Computed values

| crystal | case | theory | remark | B–O distance (attacked atom to leaving atom) [angstrom] | distance between the attacked B and the Cl of the molecule [angstrom] | Cl(molecule)–H(transferred) distance [angstrom] | distance d(O–H) between the leaving and transferred atoms [angstrom] |
|---|---|---|---|---|---|---|---|
| borophosphosilicate glass with three B and two P to 14 Si (modelled as Si28B6P4O75) | reaction B-O + HCl → B-Cl + H-O of one molecule with one B-O bond, at one 1.35 Å bond picked for a low product, with the attacked B bonded to 3 O, and the leaving O to 1 B and 1 Si at an angle of 134° to the bond, in the product | r2SCAN+rVV10 | the glass is a bond-switching model; the attacked bond doesn't fully break | 1.56 | 1.90 | 3.62 | 1.07 |